Calculated properties

We ran r2SCAN on a neutral arsenic vacancy defect in Yb4Rh7As6 (space group Im-3m) (34-atom simulation cell, with respect to the elemental phases) and found that its E_form is 2.56 eV.